manganese iron cobalt arsenide MnFeCoAs in Cmcm | r2SCAN | formation energy -0.20 eV/atom
Rb4Si2Se3S3 in Cm | r2SCAN+rVV10 | formation energy -1.22 eV/atom
Cs2MnF5 in P4/mmm | r2SCAN+U | formation energy -3.01 eV/atom
radium titanium technetium oxide Ra2TiTcO6 in Amm2 | r2SCAN | formation energy -2.79 eV/atom
sodium cadmium titanium sulfide Na2CdTiS4 in P2/c | r2SCAN+rVV10 | formation energy -1.31 eV/atom
Li3Zn2SbO6 in C2/m | r2SCAN | formation energy -1.88 eV/atom
erbium copper arsenide ErCuAs2 in P4/nmm | r2SCAN | formation energy -0.92 eV/atom
cesium rubidium palladium iodide CsRbPdI4 in I-4m2 | r2SCAN+rVV10 | formation energy -1.09 eV/atom
rubidium cobalt oxide Rb2Co2O5 in C2/m | r2SCAN+U | formation energy -1.22 eV/atom
lithium gallium hydride LiGaH4 in I41/amd | PBEsol | formation energy -0.10 eV/atom
nickel scandium telluride NiScTe in Pnma | r2SCAN | formation energy -0.70 eV/atom
yttrium copper germanide YCuGe in P-6m2 | r2SCAN | formation energy -0.72 eV/atom
HfNi4Be4 intermetallic in P42/nmc | r2SCAN | formation energy -0.28 eV/atom
Sr2Ta2O7 in Cmcm | r2SCAN | formation energy -3.33 eV/atom
iridium boride Ir2B3 in C2/m | r2SCAN | formation energy -0.11 eV/atom
niobium cobalt phosphide NbCoP in Pnma | r2SCAN | formation energy -0.88 eV/atom
B2H6 in P21/c | r2SCAN+rVV10 | formation energy -0.04 eV/atom
Ac3O3I2Cl in P21/m, spin polarization neglected | r2SCAN+rVV10 | formation energy -3.24 eV/atom
MgAuAl intermetallic in F-43m | r2SCAN | formation energy -0.46 eV/atom
CaPt intermetallic in Pnma | r2SCAN | formation energy -0.94 eV/atom
LiGaS2 in Pna21 | r2SCAN+D4 | formation energy -1.20 eV/atom
uranium silicide U2Si in C2/m, spin polarization neglected | r2SCAN | formation energy -0.19 eV/atom
thallium strontium iodide TlSrI3 in Cmcm | HSEsol | formation energy -1.40 eV/atom
NiSi2P3 in Imm2 | r2SCAN | formation energy -0.32 eV/atom